Computed values

SnCu4Ba2Ge3 (No. 21) by HSE06 -> density of states within about 0.4 eV of the Fermi level 0.422 states/eV per atom
CoIr2Sc3 (No. 164), Zr dopant on a Sc site (Zr_Sc) (next to 1 Co and 7 Ir), 16.7% Zr substitution by WC (remark: doubtful: the average over energy may be far from the value at the Fermi level itself, and can even change the other way) -> spin polarisation near the Fermi level 17.07 %
2H delafossite AlAgO2, Nb dopant on an Al site (Nb_Al), 1 in every 8 substituted by r²SCAN+D3(BJ) -> substitution energy 3.6 eV
Ga5In3Sb8 (No. 156), Pb dopant on a Ga site (Pb_Ga) (site 1 of 5), 1 in every 15 substituted by PET-MAD-S 1.6+D3(BJ) (machine-learned potential) -> substitution energy 0.9 eV
Al3NiY3Ge2 (No. 189), (10-10) face, 11.9 Å slab by r²SCAN+rVV10 -> surface energy 1.3 J/m2
BaSbAs2 (C2/m) by HSE06 (remark: doubtful: it includes the strain energy of another functional's geometry) -> formation energy -0.7 eV/atom
GaMoO4 (No. 109), (110) face, 4.6 Å slab by HSE03 -> calculated band gap 1.0 eV
CaC12 (No. 191), 2D sheet, N = 2 layers by vdW-DF-C09 -> density of states within about 0.2 eV of the Fermi level 0.185 states/eV per atom
Fe2PtNi (I4/mmm), neutral Pt vacancy, 32-atom cell, from the pure elements by r²SCAN -> formation energy 2.8 eV
MoMn2B4 (Immm), (100) surface, 4.5 Å film by HSE06 -> density of states within about 0.2 eV of the Fermi level 0.202 states/eV per atom, spin polarisation near the Fermi level 21.89 %, largest spin moment on one atom 3.311 μB
Al5GaN6 (No. 38), neutral Ga-site vacancy (V_Ga), 48 atoms per supercell, pure elements as reference by PET-OMat-S (machine-learned potential) -> formation energy 5.0 eV
In6AlP5Sb2 (R3m), neutral Sb vacancy (next to 1 Al and 3 In), 42-atom cell by PBEsol (remark: doubtful: the moment doesn't fit the electron count, so bands are partly filled on this k-mesh) -> net spin moment of the cell 0.708 μB, largest spin moment on one atom 0.058 μB
Nb3B4 (No. 12), Al dopant on a B site (Al_B) (3-fold site), 1 in every 20 substituted by PBEsol -> substitution energy 3.5 eV
Y6BS5 (C2/m), neutral S vacancy (site 2 of 3), 36-atom cell, from the pure elements by HSE06 (remark: doubtful: it includes the strain energy of another functional's geometry) -> formation energy 4.7 eV
NiPdK2H6 (No. 164), (11-20) face, 11.2 Å slab by LDA -> density of states within about 0.2 eV of the Fermi level 0.074 states/eV per atom
Nb2TiSe6 (C2/m), sheet, 1 layer by r²SCAN+D3(BJ) -> cleavage energy 0.5 J/m2
β-Sr2SiO4 (P21/c), K substituting for Sr (8-fold site), 1 in 8 by SevenNet-l3i5 (machine-learned potential) -> substitution energy 4.4 eV
HfZrO4 (I41md), Ti substituting for Hf, 1 in 4 by DD-RSH-CAM -> calculated widest gap near the Fermi level 6.722 eV, calculated gap between filled and empty levels 6.722 eV
InBiSe3 (No. 62), (100) face, 4.9 Å slab by WC -> electron affinity 4.9 eV
WCrB (Immm), neutral Cr vacancy, 30-atom cell, from the pure elements by HSE06 (remark: doubtful: it includes the strain energy of another functional's geometry) -> formation energy 1.9 eV
SnZnCu2O4 (No. 25), Ga dopant on a Zn site (Ga_Zn), 1 in every 4 substituted by r²SCAN (remark: doubtful: it includes the strain energy of another functional's geometry) -> substitution energy -0.4 eV
Au2PdMg8 (No. 71), (001) face, 6.2 Å slab by r²SCAN+SOC -> work function 3.9 eV
NiMg7O8 (No. 123), In dopant on a Mg site (In_Mg) (site 3 of 4), 1 in every 28 substituted by r²SCAN -> lattice constant a 4.226 Å, lattice constant c 8.435 Å, mean distance from the doped site to its 6 nearest neighbours 2.143 Å, change in volume per atom 1.673 %
PtSrBa (No. 216) by HSE12 (remark: doubtful) -> calculated gap between filled and empty levels 0.168 eV